Relaxed structures from a DFT study of As on Si's site at the threading edge (a-type) dislocation in SiC (P63mc)

They can include metastable forms and reference structures, such as a clean host or a free molecule. Learned potentials proposed many of the starting structures, and made any amorphous part.

The defect in the dipole's cell (AsC240Si239, charge +1, net moment 2 μB), relaxed in r2SCAN:
480
Lattice="13.9724 -16.1839 0.0157 16.7774 16.1839 -0.0009 0 0 10.0766" pbc="T T T"
Si 3.01 -3.275 0.005
Si 8.901 -3.334 0.008
Si 11.846 -3.201 0.009
Si 9.94 -0.523 0.007
Si 19.133 -0.265 0.028
Si 23.368 -0.293 0.011
Si 4.054 2.112 0.011
Si 7.646 2.102 0.024
Si 10.843 2.246 0.004
Si 9.007 4.92 0.002
Si 4.808 -0.775 0.076
Si 7.111 -0.804 0.109
C 5.958 -3.477 1.849
C 19.74 2.542 1.844
C 14.853 -13.965 1.899
C 10.434 -11.254 1.888
C 13.501 -11.276 1.897
C 16.633 -11.307 1.908
C 8.997 -8.603 1.882
C 12.039 -8.608 1.892
C 15.118 -8.588 1.9
C 18.236 -8.554 1.907
C 21.332 -8.524 1.91
C 7.483 -6.018 1.875
C 10.501 -5.969 1.887
C 13.528 -5.907 1.896
C 16.613 -5.845 1.899
C 19.76 -5.701 1.913
C 22.891 -5.725 1.905
C 8.905 -3.369 1.884
C 3.025 -3.27 1.887
C 11.847 -3.227 1.897
C 14.877 -3.166 1.901
C 18.001 -3.058 1.907
C 24.624 -3.072 1.902
C 21.374 -2.859 1.893
C 7.296 -0.76 1.935
C 4.679 -0.683 1.927
C 1.843 -0.495 1.874
C 10.027 -0.543 1.886
C 12.959 -0.454 1.891
C 15.947 -0.386 1.891
C 26.555 -0.413 1.898
C 29.603 -0.446 1.896
C 23.503 -0.306 1.893
C 18.783 -0.117 1.85
C 4.112 2.1 1.897
C 7.505 2.061 1.906
C 10.77 2.217 1.895
C 28.526 2.249 1.891
C 13.87 2.3 1.886
C 25.511 2.307 1.879
C 16.829 2.411 1.869
C 22.599 2.458 1.853
C 5.822 4.824 1.894
C 8.975 4.896 1.902
C 12.098 4.98 1.893
C 15.153 5.04 1.884
C 24.194 5.013 1.876
C 18.161 5.093 1.876
C 21.185 5.116 1.875
C 22.724 7.636 1.876
C 10.466 7.686 1.893
C 13.562 7.7 1.887
C 16.614 7.71 1.882
C 19.654 7.68 1.878
C 21.201 10.207 1.873
C 18.18 10.323 1.882
C 12.058 10.39 1.887
C 15.142 10.373 1.885
C 16.823 13.027 1.886
C 13.771 13.06 1.886
Si 13.223 -14.861 2.526
Si 11.928 -12.162 2.524
Si 15.025 -12.182 2.524
Si 10.502 -9.495 2.524
Si 13.567 -9.495 2.526
Si 16.673 -9.488 2.527
Si 19.79 -9.499 2.527
Si 8.999 -6.867 2.522
Si 5.947 -6.829 2.52
Si 12.027 -6.842 2.525
Si 15.09 -6.789 2.526
Si 18.213 -6.702 2.528
Si 21.324 -6.659 2.53
Si 4.451 -4.257 2.514
Si 7.453 -4.301 2.515
Si 10.417 -4.218 2.523
Si 13.402 -4.124 2.527
Si 16.494 -4.046 2.529
Si 26.147 -4.008 2.531
Si 22.965 -3.89 2.532
Si 19.715 -3.817 2.539
Si 5.978 -1.778 2.512
Si 8.724 -1.626 2.523
Si 3.195 -1.509 2.533
Si 11.56 -1.443 2.525
Si 14.532 -1.384 2.528
Si 28.022 -1.35 2.529
Si 17.583 -1.302 2.535
Si 24.945 -1.305 2.529
Si 5.716 0.976 2.472
Si 9.278 1.179 2.507
Si 2.379 1.255 2.505
Si 12.426 1.323 2.517
Si 15.453 1.395 2.521
Si 26.945 1.357 2.524
Si 23.964 1.453 2.516
Si 18.361 1.58 2.502
Si 21.134 1.599 2.542
Si 4.214 3.918 2.502
Si 7.42 3.901 2.502
Si 10.588 4.024 2.512
Si 13.675 4.093 2.517
Si 25.659 4.072 2.519
Si 16.689 4.168 2.515
Si 22.657 4.2 2.516
Si 19.688 4.262 2.514
Si 8.927 6.734 2.516
Si 12.032 6.785 2.517
Si 15.099 6.811 2.518
Si 18.132 6.832 2.518
Si 21.183 6.834 2.52
Si 24.232 6.752 2.519
Si 19.668 9.406 2.52
Si 10.477 9.51 2.516
Si 13.589 9.484 2.517
Si 16.643 9.465 2.519
Si 15.264 12.143 2.517
Si 18.272 12.073 2.52
Si 17.073 14.801 2.515
Si 21.842 -1.056 2.567
C 5.956 -1.867 4.327
C 21.139 1.749 4.347
C 13.269 -14.867 4.425
C 11.948 -12.171 4.42
C 15.042 -12.186 4.424
C 10.508 -9.506 4.415
C 13.575 -9.502 4.422
C 16.68 -9.49 4.429
C 19.793 -9.512 4.435
C 9 -6.88 4.405
C 12.026 -6.854 4.416
C 5.944 -6.839 4.4
C 15.088 -6.794 4.426
C 18.215 -6.706 4.435
C 21.324 -6.669 4.437
C 4.444 -4.286 4.386
C 7.453 -4.332 4.391
C 10.412 -4.244 4.406
C 13.381 -4.139 4.421
C 16.476 -4.048 4.432
C 26.167 -4.014 4.432
C 22.975 -3.915 4.444
C 19.721 -3.802 4.444
C 8.748 -1.701 4.402
C 3.236 -1.531 4.407
C 11.516 -1.469 4.417
C 14.482 -1.403 4.419
C 28.071 -1.362 4.423
C 17.504 -1.3 4.425
C 24.994 -1.311 4.419
C 21.99 -1.24 4.384
C 5.663 1.055 4.417
C 9.253 1.177 4.424
C 2.416 1.258 4.416
C 12.375 1.308 4.421
C 26.987 1.345 4.418
C 15.4 1.367 4.42
C 23.995 1.425 4.407
C 18.318 1.568 4.397
C 4.218 3.926 4.412
C 7.411 3.873 4.416
C 10.574 4.011 4.416
C 13.657 4.074 4.416
C 16.676 4.141 4.412
C 25.671 4.057 4.414
C 22.67 4.203 4.396
C 19.668 4.271 4.393
C 8.921 6.718 4.419
C 24.236 6.748 4.404
C 12.027 6.772 4.417
C 15.095 6.797 4.412
C 18.123 6.826 4.402
C 21.18 6.828 4.398
C 19.664 9.394 4.398
C 10.48 9.497 4.421
C 13.595 9.475 4.414
C 16.648 9.458 4.406
C 15.288 12.133 4.409
C 18.289 12.062 4.4
C 17.123 14.785 4.41
Si 14.885 -13.971 5.047
Si 10.449 -11.263 5.045
Si 13.516 -11.283 5.044
Si 16.64 -11.313 5.041
Si 9.001 -8.609 5.043
Si 12.042 -8.618 5.044
Si 15.118 -8.596 5.045
Si 18.236 -8.569 5.047
Si 21.331 -8.542 5.048
Si 7.479 -6.035 5.042
Si 10.495 -5.985 5.044
Si 13.515 -5.92 5.045
Si 16.603 -5.855 5.049
Si 19.757 -5.726 5.047
Si 5.952 -3.525 5.046
Si 8.892 -3.424 5.049
Si 3.05 -3.286 5.034
Si 11.814 -3.245 5.044
Si 14.836 -3.179 5.047
Si 4.791 -0.703 5.002
Si 26.622 -0.42 5.048
Si 23.557 -0.314 5.043
As 19.023 -0.201 4.968
Si 7.493 2.018 5.04
Si 4.112 2.112 5.023
Si 10.741 2.21 5.04
Si 28.564 2.241 5.047
Si 13.828 2.283 5.045
Si 25.543 2.292 5.049
Si 22.639 2.468 5.049
Si 5.82 4.809 5.032
Si 8.965 4.87 5.029
Si 12.086 4.966 5.036
Si 15.14 5.024 5.04
Si 24.21 5.016 5.042
Si 18.142 5.095 5.041
Si 21.182 5.111 5.033
Si 22.721 7.63 5.039
Si 10.466 7.667 5.034
Si 13.563 7.69 5.037
Si 16.612 7.706 5.038
Si 19.651 7.675 5.037
Si 21.198 10.194 5.039
Si 18.189 10.317 5.035
Si 12.072 10.381 5.036
Si 15.155 10.367 5.037
Si 16.856 13.018 5.036
Si 13.809 13.054 5.034
Si 22.904 -5.754 5.052
Si 17.966 -3.066 5.056
Si 24.659 -3.078 5.051
Si 21.41 -2.927 5.07
Si 7.264 -1.021 5.098
Si 9.952 -0.561 5.065
Si 1.92 -0.505 5.057
Si 12.884 -0.471 5.05
Si 29.668 -0.454 5.053
Si 15.873 -0.399 5.053
Si 16.792 2.38 5.059
Si 19.698 2.56 5.054
C 14.872 -13.967 6.941
C 13.507 -11.271 6.934
C 16.631 -11.305 6.937
C 10.443 -11.25 6.929
C 9.005 -8.584 6.922
C 12.04 -8.599 6.931
C 15.116 -8.586 6.938
C 18.235 -8.57 6.945
C 21.333 -8.538 6.947
C 7.484 -6.003 6.915
C 10.493 -5.95 6.925
C 13.519 -5.9 6.935
C 16.61 -5.847 6.944
C 19.75 -5.73 6.947
C 5.953 -3.501 6.906
C 8.868 -3.353 6.914
C 3.042 -3.283 6.904
C 11.81 -3.221 6.928
C 14.853 -3.167 6.936
C 17.992 -3.07 6.948
C 24.605 -3.061 6.945
C 5.132 -0.785 6.876
C 6.769 -0.808 6.89
C 2.041 -0.51 6.938
C 9.799 -0.548 6.942
C 12.858 -0.466 6.935
C 29.687 -0.452 6.94
C 15.889 -0.412 6.933
C 26.611 -0.42 6.935
C 18.891 -0.306 6.943
C 23.564 -0.333 6.914
C 4.111 2.116 6.927
C 7.582 2.093 6.937
C 10.788 2.232 6.936
C 28.549 2.247 6.935
C 13.867 2.295 6.934
C 25.526 2.301 6.931
C 16.859 2.359 6.937
C 22.632 2.538 6.901
C 19.739 2.572 6.907
C 5.831 4.803 6.933
C 8.992 4.906 6.925
C 12.106 4.988 6.928
C 15.162 5.031 6.927
C 24.208 5.048 6.918
C 18.158 5.11 6.917
C 21.183 5.165 6.899
C 10.468 7.69 6.93
C 13.567 7.705 6.927
C 16.615 7.721 6.92
C 19.648 7.703 6.912
C 22.725 7.664 6.914
C 21.197 10.218 6.912
C 18.184 10.333 6.915
C 12.056 10.399 6.93
C 15.149 10.382 6.923
C 16.851 13.03 6.919
C 13.785 13.065 6.923
C 22.88 -5.723 6.951
C 21.308 -2.854 6.963
Si 4.579 -2.494 7.546
Si 22.335 0.84 7.542
Si 16.527 -13.108 7.57
Si 13.364 -13.048 7.568
Si 11.994 -10.37 7.565
Si 15.085 -10.389 7.565
Si 18.23 -10.426 7.568
Si 8.968 -10.317 7.564
Si 7.49 -7.717 7.562
Si 10.522 -7.706 7.564
Si 13.566 -7.691 7.565
Si 16.66 -7.67 7.566
Si 19.776 -7.604 7.568
Si 22.876 -7.58 7.571
Si 5.957 -5.185 7.563
Si 8.961 -5.099 7.567
Si 11.964 -5.006 7.564
Si 15.018 -4.966 7.565
Si 18.128 -4.886 7.566
Si 24.493 -4.862 7.567
Si 21.309 -4.766 7.572
Si 7.34 -2.547 7.569
Si 10.241 -2.331 7.565
Si 13.248 -2.256 7.563
Si 16.316 -2.197 7.565
Si 26.266 -2.192 7.566
Si 19.494 -2.066 7.568
Si 23.084 -2.079 7.568
Si 3.76 0.341 7.567
Si 8.084 0.339 7.586
Si 0.569 0.446 7.56
Si 11.223 0.454 7.57
Si 14.278 0.516 7.567
Si 25.176 0.54 7.568
Si 28.221 0.48 7.569
Si 17.278 0.592 7.568
Si 20.1 0.89 7.556
Si 5.84 2.931 7.57
Si 9.12 3.097 7.559
Si 12.27 3.197 7.561
Si 27.083 3.173 7.566
Si 15.31 3.257 7.566
Si 24.137 3.321 7.563
Si 18.245 3.384 7.565
Si 21.195 3.475 7.55
Si 7.387 5.781 7.554
Si 10.517 5.867 7.555
Si 13.611 5.919 7.558
Si 16.64 5.972 7.56
Si 19.659 5.99 7.559
Si 22.717 5.952 7.56
Si 21.19 8.507 7.558
Si 12.022 8.6 7.555
Si 15.099 8.612 7.557
Si 18.144 8.59 7.556
Si 19.73 11.156 7.556
Si 13.639 11.286 7.554
Si 16.707 11.261 7.555
Si 18.427 13.9 7.555
Si 15.388 13.959 7.553
C 8.954 -10.314 9.445
C 7.492 -7.702 9.441
C 5.961 -5.155 9.434
C 8.979 -5.081 9.449
C 4.523 -2.479 9.428
C 7.399 -2.505 9.434
C 3.57 0.37 9.435
C 8.283 0.379 9.442
C 22.042 0.841 9.431
C 20.406 0.878 9.436
C 15.355 3.275 9.447
C 24.101 3.318 9.432
C 18.292 3.383 9.43
C 21.202 3.516 9.415
C 16.656 5.975 9.444
C 19.665 6.003 9.437
C 22.721 5.966 9.436
C 21.195 8.517 9.439
C 15.098 8.618 9.449
C 18.141 8.596 9.444
C 19.716 11.162 9.445
C 16.69 11.271 9.448
C 18.376 13.913 9.446
C 15.338 13.967 9.448
C 14.441 -15.725 9.459
C 16.497 -13.098 9.473
C 13.325 -13.038 9.462
C 11.979 -10.362 9.457
C 15.074 -10.38 9.466
C 18.23 -10.424 9.474
C 10.522 -7.698 9.452
C 13.568 -7.679 9.461
C 16.664 -7.66 9.468
C 19.775 -7.588 9.475
C 22.876 -7.57 9.475
C 11.981 -4.988 9.459
C 15.037 -4.95 9.464
C 18.142 -4.869 9.469
C 24.479 -4.853 9.468
C 21.311 -4.757 9.477
C 10.294 -2.305 9.454
C 13.303 -2.238 9.46
C 16.374 -2.181 9.467
C 26.215 -2.185 9.466
C 19.559 -2.058 9.488
C 23.032 -2.08 9.47
C 11.338 0.478 9.451
C 14.378 0.533 9.456
C 28.135 0.489 9.46
C 17.421 0.612 9.452
C 25.044 0.551 9.459
C 5.845 2.892 9.468
C 9.155 3.115 9.467
C 12.314 3.213 9.458
C 27.043 3.183 9.451
C 7.389 5.787 9.462
C 10.529 5.88 9.459
C 13.626 5.931 9.452
C 12.02 8.609 9.453
C 13.62 11.294 9.45
Si 14.822 -13.961 10.086
Si 13.488 -11.264 10.084
Si 16.615 -11.299 10.087
Si 10.424 -11.239 10.081
Si 8.998 -8.576 10.08
Si 12.035 -8.591 10.082
Si 15.112 -8.579 10.084
Si 18.233 -8.565 10.085
Si 21.332 -8.53 10.088
Si 7.484 -5.981 10.08
Si 10.501 -5.942 10.082
Si 13.528 -5.888 10.082
Si 16.618 -5.837 10.081
Si 19.75 -5.73 10.088
Si 22.883 -5.724 10.082
Si 5.954 -3.438 10.064
Si 14.887 -3.148 10.084
Si 18.021 -3.053 10.083
Si 24.584 -3.051 10.081
Si 21.319 -2.892 10.072
Si 1.91 -0.498 10.068
Si 12.95 -0.447 10.081
Si 15.999 -0.388 10.081
Si 26.516 -0.406 10.086
Si 29.605 -0.442 10.086
Si 13.923 2.311 10.077
Si 25.476 2.315 10.077
Si 28.5 2.255 10.082
Si 16.917 2.384 10.069
Si 22.573 2.523 10.062
Si 19.814 2.561 10.06
Si 5.83 4.803 10.072
Si 12.126 5.001 10.077
Si 15.181 5.048 10.075
Si 24.19 5.048 10.076
Si 18.183 5.115 10.076
Si 21.188 5.183 10.08
Si 10.475 7.698 10.073
Si 13.571 7.715 10.074
Si 16.62 7.727 10.076
Si 19.654 7.717 10.078
Si 22.729 7.675 10.077
Si 21.202 10.239 10.077
Si 18.175 10.338 10.077
Si 12.05 10.407 10.07
Si 15.139 10.39 10.074
Si 16.816 13.041 10.076
Si 13.754 13.076 10.072

The defect in the dipole's cell (AsC240Si239, charge +1), relaxed in r2SCAN:
480
Lattice="13.9724 -16.1839 0.0157 16.7774 16.1839 -0.0009 0 0 10.0766" pbc="T T T"
Si 3.011 -3.274 0.007
Si 8.901 -3.334 0.009
Si 11.846 -3.2 0.008
Si 9.939 -0.523 0.007
Si 19.127 -0.257 0.017
Si 4.053 2.112 0.011
Si 7.645 2.103 0.023
Si 21.187 5.185 0.012
Si 19.654 7.719 0.005
Si 16.817 13.043 0.001
Si 4.807 -0.774 0.077
Si 7.111 -0.803 0.112
C 5.958 -3.477 1.85
C 18.729 -0.104 1.812
C 14.854 -13.964 1.899
C 10.435 -11.251 1.89
C 13.501 -11.274 1.897
C 16.633 -11.307 1.907
C 8.998 -8.602 1.885
C 12.04 -8.606 1.893
C 15.118 -8.587 1.9
C 18.236 -8.556 1.905
C 21.333 -8.527 1.908
C 7.483 -6.017 1.877
C 10.502 -5.967 1.888
C 13.528 -5.905 1.895
C 16.615 -5.844 1.897
C 19.76 -5.712 1.907
C 22.898 -5.737 1.903
C 8.905 -3.368 1.885
C 3.026 -3.269 1.888
C 11.847 -3.226 1.896
C 14.877 -3.165 1.898
C 18.003 -3.056 1.902
C 24.627 -3.075 1.903
C 21.388 -2.946 1.877
C 7.295 -0.759 1.937
C 4.678 -0.682 1.927
C 1.843 -0.494 1.875
C 10.025 -0.543 1.886
C 12.952 -0.453 1.889
C 15.933 -0.388 1.889
C 26.564 -0.413 1.897
C 29.607 -0.444 1.896
C 23.558 -0.297 1.881
C 4.112 2.1 1.897
C 7.503 2.061 1.904
C 10.767 2.218 1.894
C 13.864 2.303 1.883
C 25.514 2.311 1.88
C 28.527 2.251 1.891
C 16.822 2.416 1.865
C 19.734 2.543 1.864
C 22.596 2.462 1.872
C 5.821 4.824 1.893
C 8.974 4.895 1.9
C 12.096 4.98 1.891
C 15.149 5.044 1.883
C 24.195 5.015 1.881
C 18.158 5.096 1.879
C 21.182 5.115 1.884
C 22.723 7.636 1.88
C 10.467 7.682 1.891
C 13.562 7.702 1.887
C 16.614 7.712 1.884
C 19.654 7.682 1.881
C 21.202 10.208 1.876
C 18.181 10.324 1.884
C 12.06 10.389 1.886
C 15.143 10.374 1.885
C 16.824 13.028 1.887
C 13.773 13.061 1.887
Si 13.224 -14.859 2.526
Si 11.928 -12.161 2.525
Si 15.024 -12.182 2.524
Si 10.503 -9.493 2.525
Si 13.567 -9.494 2.526
Si 16.673 -9.489 2.526
Si 19.79 -9.501 2.525
Si 8.999 -6.866 2.524
Si 5.947 -6.828 2.523
Si 12.028 -6.84 2.525
Si 15.091 -6.787 2.525
Si 18.212 -6.707 2.525
Si 21.328 -6.666 2.527
Si 4.451 -4.256 2.516
Si 7.453 -4.3 2.516
Si 10.417 -4.217 2.523
Si 13.403 -4.123 2.524
Si 16.495 -4.044 2.525
Si 26.15 -4.009 2.531
Si 22.978 -3.907 2.531
Si 19.707 -3.839 2.536
Si 5.977 -1.776 2.512
Si 8.723 -1.623 2.522
Si 3.195 -1.507 2.534
Si 11.556 -1.441 2.521
Si 14.523 -1.38 2.515
Si 17.576 -1.29 2.512
Si 24.963 -1.308 2.532
Si 28.028 -1.347 2.529
As 21.731 -0.963 2.525
Si 5.716 0.975 2.471
Si 9.275 1.178 2.505
Si 2.379 1.255 2.505
Si 12.421 1.323 2.513
Si 15.445 1.398 2.511
Si 26.946 1.358 2.526
Si 23.972 1.463 2.528
Si 18.344 1.571 2.498
Si 4.213 3.918 2.501
Si 7.419 3.9 2.501
Si 10.586 4.024 2.51
Si 13.672 4.097 2.514
Si 25.661 4.076 2.523
Si 16.684 4.174 2.513
Si 22.661 4.211 2.534
Si 19.681 4.272 2.531
Si 8.928 6.732 2.515
Si 12.032 6.785 2.516
Si 15.097 6.815 2.518
Si 18.131 6.836 2.522
Si 21.183 6.835 2.526
Si 24.233 6.754 2.524
Si 19.668 9.408 2.522
Si 10.482 9.504 2.514
Si 13.59 9.486 2.517
Si 16.644 9.468 2.52
Si 15.266 12.145 2.518
Si 18.273 12.074 2.522
Si 17.075 14.803 2.516
Si 21.134 1.721 2.648
C 5.957 -1.866 4.328
C 13.269 -14.865 4.426
C 11.948 -12.169 4.421
C 15.042 -12.185 4.424
C 10.509 -9.503 4.416
C 13.576 -9.499 4.421
C 16.68 -9.49 4.428
C 19.793 -9.513 4.433
C 9.002 -6.878 4.407
C 12.028 -6.852 4.416
C 5.944 -6.839 4.403
C 15.091 -6.79 4.425
C 18.216 -6.707 4.432
C 21.328 -6.673 4.434
C 4.445 -4.285 4.388
C 7.454 -4.332 4.392
C 10.415 -4.243 4.406
C 13.386 -4.135 4.419
C 16.487 -4.04 4.429
C 26.169 -4.014 4.432
C 22.98 -3.921 4.441
C 19.727 -3.814 4.439
C 8.751 -1.701 4.402
C 3.238 -1.53 4.408
C 11.519 -1.468 4.414
C 14.491 -1.402 4.411
C 28.075 -1.359 4.423
C 17.587 -1.302 4.398
C 25.001 -1.307 4.421
C 21.997 -1.238 4.399
C 5.662 1.057 4.417
C 9.253 1.177 4.423
C 2.416 1.259 4.416
C 12.374 1.311 4.419
C 26.986 1.348 4.42
C 15.397 1.385 4.414
C 23.993 1.432 4.411
C 18.296 1.583 4.4
C 21.122 1.6 4.422
C 4.217 3.927 4.411
C 7.41 3.873 4.415
C 10.573 4.012 4.415
C 13.654 4.081 4.414
C 25.671 4.061 4.416
C 16.669 4.163 4.41
C 22.668 4.193 4.41
C 19.663 4.26 4.407
C 8.921 6.717 4.418
C 24.236 6.747 4.409
C 12.027 6.774 4.416
C 15.093 6.805 4.412
C 18.123 6.829 4.406
C 21.179 6.826 4.403
C 19.665 9.396 4.4
C 10.483 9.495 4.419
C 13.596 9.479 4.414
C 16.649 9.461 4.407
C 15.29 12.135 4.41
C 18.29 12.063 4.401
C 17.125 14.787 4.411
Si 14.885 -13.97 5.047
Si 10.448 -11.261 5.046
Si 13.516 -11.282 5.044
Si 16.639 -11.313 5.04
Si 9 -8.609 5.045
Si 12.042 -8.616 5.045
Si 15.119 -8.594 5.044
Si 18.236 -8.57 5.045
Si 21.332 -8.545 5.046
Si 7.479 -6.035 5.043
Si 10.496 -5.984 5.044
Si 13.517 -5.917 5.044
Si 16.606 -5.852 5.046
Si 22.908 -5.758 5.049
Si 19.761 -5.734 5.044
Si 5.953 -3.524 5.047
Si 8.894 -3.425 5.049
Si 3.051 -3.285 5.035
Si 11.816 -3.244 5.043
Si 14.844 -3.179 5.044
Si 4.792 -0.702 5.002
Si 12.881 -0.465 5.049
Si 26.624 -0.419 5.047
Si 23.56 -0.31 5.035
Si 7.49 2.017 5.038
Si 4.111 2.112 5.023
Si 10.737 2.212 5.038
Si 28.563 2.242 5.048
Si 13.82 2.294 5.043
Si 25.538 2.296 5.05
Si 22.598 2.441 5.046
Si 19.731 2.532 5.049
Si 5.819 4.809 5.03
Si 8.964 4.87 5.027
Si 12.083 4.969 5.034
Si 15.135 5.037 5.04
Si 24.202 5.012 5.047
Si 18.148 5.099 5.045
Si 21.18 5.105 5.039
Si 22.721 7.629 5.043
Si 10.467 7.667 5.033
Si 13.562 7.695 5.037
Si 16.613 7.71 5.039
Si 19.652 7.677 5.041
Si 21.199 10.195 5.041
Si 18.191 10.319 5.037
Si 12.073 10.383 5.036
Si 15.156 10.369 5.037
Si 16.858 13.02 5.036
Si 13.811 13.057 5.034
Si 17.99 -3.069 5.051
Si 24.664 -3.073 5.05
Si 21.417 -2.939 5.061
Si 7.266 -1.024 5.099
Si 9.952 -0.561 5.064
Si 1.921 -0.504 5.057
Si 29.67 -0.453 5.054
Si 15.845 -0.37 5.051
Si 18.658 -0.049 5.11
Si 16.779 2.42 5.054
C 14.872 -13.965 6.941
C 13.508 -11.269 6.934
C 16.631 -11.304 6.936
C 10.443 -11.247 6.931
C 9.006 -8.583 6.925
C 12.041 -8.597 6.931
C 15.117 -8.584 6.937
C 18.235 -8.569 6.943
C 21.333 -8.539 6.945
C 7.485 -6.003 6.917
C 10.494 -5.949 6.926
C 13.52 -5.897 6.934
C 16.613 -5.844 6.942
C 19.752 -5.732 6.943
C 22.883 -5.726 6.948
C 5.954 -3.501 6.908
C 8.869 -3.352 6.915
C 3.043 -3.282 6.905
C 11.812 -3.219 6.926
C 14.857 -3.162 6.933
C 17.999 -3.066 6.942
C 24.608 -3.061 6.945
C 5.133 -0.784 6.876
C 6.77 -0.808 6.89
C 2.042 -0.509 6.939
C 9.799 -0.548 6.941
C 12.859 -0.463 6.932
C 29.689 -0.45 6.941
C 15.895 -0.405 6.926
C 26.614 -0.418 6.935
C 18.929 -0.301 6.895
C 23.564 -0.332 6.911
C 4.111 2.117 6.926
C 7.581 2.093 6.936
C 10.787 2.233 6.934
C 28.549 2.249 6.936
C 13.865 2.3 6.932
C 25.525 2.304 6.933
C 16.854 2.377 6.932
C 22.631 2.538 6.906
C 19.738 2.575 6.91
C 5.83 4.803 6.932
C 8.991 4.907 6.923
C 12.104 4.991 6.926
C 15.159 5.039 6.926
C 24.208 5.049 6.924
C 18.157 5.115 6.922
C 21.182 5.165 6.907
C 10.468 7.69 6.928
C 13.566 7.708 6.927
C 16.615 7.725 6.922
C 19.649 7.705 6.916
C 22.725 7.664 6.918
C 21.198 10.219 6.914
C 18.185 10.334 6.917
C 12.057 10.4 6.929
C 15.15 10.385 6.924
C 16.853 13.032 6.919
C 13.787 13.067 6.923
C 21.314 -2.858 6.954
Si 4.58 -2.494 7.547
Si 19.507 -2.07 7.55
Si 22.334 0.839 7.546
Si 20.118 0.895 7.549
Si 16.526 -13.108 7.569
Si 13.364 -13.047 7.567
Si 11.994 -10.368 7.565
Si 15.085 -10.388 7.565
Si 18.229 -10.427 7.566
Si 8.966 -10.317 7.567
Si 7.49 -7.716 7.564
Si 10.522 -7.705 7.565
Si 13.567 -7.69 7.564
Si 16.661 -7.669 7.565
Si 19.776 -7.607 7.565
Si 22.877 -7.582 7.569
Si 5.957 -5.184 7.564
Si 8.961 -5.098 7.568
Si 11.965 -5.005 7.563
Si 15.02 -4.964 7.563
Si 18.131 -4.886 7.562
Si 24.495 -4.861 7.566
Si 21.313 -4.771 7.565
Si 7.341 -2.547 7.57
Si 10.241 -2.33 7.565
Si 13.248 -2.254 7.562
Si 16.321 -2.197 7.561
Si 26.268 -2.189 7.566
Si 23.09 -2.075 7.564
Si 3.76 0.342 7.567
Si 8.082 0.339 7.586
Si 0.569 0.447 7.56
Si 11.22 0.457 7.569
Si 14.272 0.523 7.568
Si 25.177 0.542 7.563
Si 28.223 0.482 7.569
Si 17.263 0.62 7.571
Si 5.838 2.931 7.569
Si 9.117 3.097 7.558
Si 12.266 3.2 7.56
Si 27.082 3.175 7.567
Si 15.304 3.269 7.566
Si 24.132 3.32 7.565
Si 18.25 3.391 7.567
Si 21.196 3.475 7.558
Si 7.386 5.78 7.553
Si 10.516 5.868 7.554
Si 13.609 5.925 7.558
Si 16.64 5.977 7.561
Si 19.661 5.992 7.563
Si 22.717 5.952 7.565
Si 21.191 8.508 7.561
Si 12.021 8.602 7.555
Si 15.099 8.615 7.557
Si 18.145 8.592 7.558
Si 19.731 11.158 7.557
Si 13.64 11.288 7.554
Si 16.708 11.263 7.556
Si 18.428 13.902 7.556
Si 15.389 13.961 7.553
C 8.953 -10.313 9.449
C 7.492 -7.702 9.444
C 5.962 -5.154 9.435
C 4.524 -2.478 9.429
C 7.4 -2.504 9.436
C 3.571 0.371 9.435
C 8.282 0.38 9.442
C 11.336 0.479 9.45
C 17.419 0.616 9.439
C 22.043 0.843 9.442
C 20.407 0.88 9.44
C 15.352 3.28 9.446
C 24.097 3.318 9.439
C 18.294 3.384 9.435
C 21.2 3.517 9.426
C 16.655 5.977 9.446
C 19.665 6.005 9.442
C 22.719 5.967 9.442
C 21.196 8.519 9.443
C 15.098 8.62 9.45
C 18.141 8.598 9.446
C 19.717 11.163 9.446
C 16.691 11.272 9.449
C 18.377 13.914 9.446
C 15.339 13.969 9.448
C 14.442 -15.723 9.459
C 16.497 -13.097 9.472
C 13.326 -13.037 9.462
C 11.979 -10.36 9.457
C 15.074 -10.379 9.466
C 18.23 -10.424 9.473
C 10.523 -7.697 9.453
C 13.569 -7.678 9.461
C 16.665 -7.659 9.466
C 19.775 -7.59 9.472
C 22.877 -7.572 9.472
C 8.979 -5.08 9.45
C 11.982 -4.987 9.458
C 15.039 -4.948 9.461
C 18.144 -4.868 9.466
C 24.48 -4.853 9.467
C 21.313 -4.764 9.47
C 10.295 -2.304 9.454
C 13.303 -2.236 9.459
C 16.376 -2.177 9.463
C 26.217 -2.183 9.466
C 19.564 -2.054 9.475
C 23.034 -2.079 9.469
C 14.376 0.536 9.454
C 28.137 0.491 9.46
C 25.049 0.553 9.455
C 5.844 2.892 9.467
C 9.153 3.115 9.465
C 12.311 3.215 9.456
C 27.043 3.185 9.452
C 7.388 5.786 9.46
C 10.528 5.88 9.458
C 13.624 5.933 9.451
C 12.02 8.61 9.453
C 13.621 11.296 9.45
Si 14.822 -13.96 10.086
Si 13.487 -11.263 10.084
Si 16.614 -11.299 10.087
Si 10.424 -11.237 10.083
Si 8.997 -8.576 10.083
Si 12.035 -8.59 10.083
Si 15.112 -8.578 10.083
Si 18.233 -8.566 10.083
Si 21.333 -8.533 10.086
Si 7.484 -5.98 10.082
Si 10.501 -5.941 10.083
Si 13.529 -5.886 10.081
Si 16.619 -5.836 10.079
Si 19.751 -5.734 10.082
Si 22.888 -5.729 10.08
Si 5.954 -3.437 10.065
Si 14.888 -3.147 10.081
Si 18.026 -3.05 10.076
Si 24.587 -3.051 10.082
Si 21.324 -2.901 10.054
Si 1.911 -0.497 10.069
Si 12.946 -0.444 10.08
Si 15.995 -0.384 10.078
Si 26.521 -0.404 10.086
Si 29.607 -0.44 10.087
Si 23.378 -0.289 10.081
Si 10.84 2.247 10.079
Si 13.919 2.316 10.075
Si 25.476 2.317 10.077
Si 28.501 2.257 10.083
Si 16.914 2.391 10.066
Si 22.568 2.523 10.074
Si 19.816 2.558 10.07
Si 5.83 4.802 10.07
Si 9.006 4.92 10.077
Si 12.124 5.003 10.075
Si 24.189 5.048 10.081
Si 15.179 5.053 10.075
Si 18.184 5.118 10.079
Si 10.476 7.697 10.072
Si 13.571 7.718 10.074
Si 16.621 7.729 10.078
Si 22.729 7.676 10.081
Si 21.203 10.24 10.08
Si 18.176 10.34 10.078
Si 12.052 10.408 10.07
Si 15.14 10.392 10.075
Si 13.756 13.078 10.073
